DFT results

## rutile-structured TiO2(101)–Ir(111) interface
r2SCAN+rVV10 with HSE06 band edges results
n-type Schottky barrier: 0.96 eV

## Cu2CdGeSe4(001) with a ScSe(100) overlayer
r2SCAN+rVV10 with HSE06 band edges results
remark: this method failed a lab check: a barrier's change between two metals on one substrate
n-type Schottky barrier: 0.23 eV
p-type Schottky barrier: 0.60 eV

## diamond(110) covered by TiC
r2SCAN with HSE06 band edges results
remark: this method failed its lab check
n-type Schottky barrier: 4.19 eV
p-type Schottky barrier: 1.11 eV

## BaHfN2(001) with a Co2FeAl(100) overlayer
r2SCAN+rVV10 with HSE06 band edges results
remark: this method failed a lab check: a barrier's change between two metals on one substrate
n-type Schottky barrier: 0.34 eV
p-type Schottky barrier: 1.80 eV

## Si(111) covered by Ru2Si, with interfacial O
r2SCAN with HSE06 band edges results
remark: this method failed its lab check
n-type Schottky barrier: 0.67 eV
p-type Schottky barrier: 0.45 eV

## Ba3P2O8(0001) with a CoSi2(111) overlayer
r2SCAN+rVV10 with HSE06 band edges results
remark: this method failed a lab check: a barrier's change between two metals on one substrate
n-type Schottky barrier: 5.96 eV
p-type Schottky barrier: 1.10 eV

## SrMoO4(001)–Cu(111) interface
r2SCAN+rVV10 with HSE06 band edges results
n-type Schottky barrier: 0.89 eV

## Si(110) covered by ScRu
r2SCAN with HSE06 band edges results
remark: this method failed its lab check
n-type Schottky barrier: 0.25 eV
p-type Schottky barrier: 0.87 eV